orthorhombic hafnium oxide (Pca21), La on the Hf site, charge +1, spin 1, about C1 symmetry, nucleus: Hf with 7 O at 2.02 to 2.23 Å, 2.19 Å from the atom with the most spin
functional: r²SCAN on HSE06 geometries
remark: a lower, rearranged state exists; the defect's images may have set the spin's place; the electron may be partly the host's own
local spin population from Voronoi analysis: -0.016 electrons

4H-silicon carbide, Sc on the Si site neighboring Be on the Si site, 4H polytype, charge -2, spin 1/2, on the hexagonal site of Si and the quasi-cubic site of Si, about Cs symmetry, nucleus: Si with 4 C at 1.83 to 1.90 Å, 1.83 Å from the atom with the most spin, mean of 2 alike
functional: PBEsol on HSE06 geometries
local spin population from Voronoi analysis: 0.009 electrons